| compound | case | functional | remark | result |
|---|---|---|---|---|
| α-quartz SiO2(10-10) with 7.6 vicinal silanols per nm² | band of the O-H stretch of hydrogen-bonded OH bonded to Si (5 modes per cell), in-plane cell area of 1.3 nm² | PBEsol | - | average length of the bonds undergoing the stretching vibration 1.002 Å |
| amorphous 3:1:1 indium-gallium-zinc oxide | In atom (bonded to 6 O; 3.57 Å from the defect) at an O vacancy holding two H (charge 0; as two H on metals; the missing O was bonded to 2 In and 2 Zn; nearest metals Zn at 1.9 Å, In at 2.2 Å, Zn at 2.5 Å, In at 2.5 Å and Zn at 3.0 Å) | LAK on r2SCAN geometries | such values missed their lab check, which had only other elements; a learned potential made the glass | nuclear quadrupole interaction constant C_Q(¹¹⁵In) -250 MHz |
| reaction Ti(C6H6)* → Ti* + C6H6* on Si-terminated TiSi(210) (axes b < c < a) | - | harmonic transition-state theory on optB88-vdW//rev-vdW-DF2 | the same calculation in rev-vdW-DF2 missed its lab check on barriers; no saddle was found on the path | log10 of the forward rate constant in s⁻¹ at 200 °C -3.0; log10 of the forward rate constant in s⁻¹ at 300 °C 0.2; log10 of the forward rate constant in s⁻¹ at 400 °C 2.5; log10 of the reverse rate constant in s⁻¹ at 300 °C, per site at unit coverages 13.0 |
| a shorted capacitor of wurtzite Al0.75Sc0.25N (0001) between Cr(111) electrodes | 8 cation planes thick, ordered alloy with zigzag chains of the rarer cation, bcc Cr strained to fit the film, abrupt single-domain model | r2SCAN+rVV10 | not checked against measurements | minimum in-plane principal strain applied to the electrode to match the film (positive for tension) -7.1 %; algebraically larger principal strain of the electrode made commensurate with the film (compression negative) -6.5 % |
| amorphous 2:1:2 indium-gallium-zinc oxide | Zn atom (bonded to 5 O; 3.87 Å from the defect) at interstitial H (charge +1; as a hydroxyl; nearest metals Ga at 2.4 Å, In at 2.4 Å, In at 2.7 Å, Zn at 2.8 Å and Zn at 3.0 Å) | HSE06 on r2SCAN geometries | such values missed their lab check; a learned potential made the glass | QCC C_Q for Zn-67 -7.2 MHz |
| reaction GeH2FCl(g) + e⁻ → GeHFCl⁺(g) + H⁻(g) + e⁻ | - | ωB97M-V//ωB97X-D3(BJ) | not checked against measurements | minimum energy thermochemically required for the reaction at 0 K 11.17 eV |
| H/Si(001)-(2×1) with ε∥ = +3.0% | neutral Sn atom on Si's site, A = 2.51 nm² per surface cell | RPBE//r2SCAN+rVV10 | r2SCAN+rVV10 missed its lab check | energy change on moving the atom from the ninth to the sixth layer -0.02 eV |
| gaseous NbCl4⁻ | anion of: niobium tetrachloride | ωB97M-V//ωB97X-D3(BJ) | - | multiplicity of the most stable spin state 3 |